DFT results

PBEsol on r2SCAN geometries run on Ta2AlC [P63/mmc], interstitial Mn (remark: not checked against measurements) finished: solution energy of Mn relative to bulk Mn = 2.07 eV
PBEsol ΔSCF on r2SCAN+rVV10 geometries run on pristine Co(0001), C atom (bonded to 3 H and S) of intact adsorbed MeSO3H, surface coverage 1.19 nm⁻² (remark: its lab check passed, but had no case like this; at best metastable, as a reacted form is lower) finished: BE(C 1s) relative to the Fermi edge with single-line experimental calibration = 285.48 eV